formula & symmetry & system & method & remark & result \\
\hline
HfTiInAl & P4mm & - & r2SCAN & - & N(E) within ~0.4 eV of E$_{F}$ 0.697 states/eV per atom \\
KNa2VSe4 & I-42m & (100) surface, 11.2 Å film & LAK & - & ionisation energy 5.8 eV \\
CaMg8Rh4 & C2/m & - & PBEsol & - & N(E) within ~0.4 eV of E$_{F}$ 0.539 states/eV per atom \\
CaPt$_{4}$P$_{2}$ & P4$_{2}$/mnm & neutral V$_{Pt}$, relative to the pure elements, supercell of 28 atoms & LDA & doubtful: it includes the strain energy of another functional's geometry & defect formation enthalpy ΔH$_{f}$ 1.1 eV \\